Task: estimate the PBEsol+D3(BJ) result for an Al_Sb^0 center in Al4P2AsSb (Amm2) (supercell of 32 atoms) (remark: doubtful).
Answer: net spin moment of the cell 0.137 μB and largest spin moment on one atom 0.016 μB

Q: What does GGA-PBEsol give for LaNiAl4Ge2(10-10) (R-3m) (4.7 Å thin film)?
A: The theoretical band gap is 0.00 eV.

Task: estimate the r²SCAN result for the (001) surface of MgAgCl3 (P21/m) (17.7 Å film) (remark: doubtful: it includes the strain energy of another functional's geometry).
Answer: surface energy 0.08 J/m²

Task: estimate the GGA-PBEsol result for Ti substituting for Al in WAl12 (Im-3) (2.08% Ti).
Answer: density of states within about 0.4 eV of the Fermi level 0.368 states/eV per atom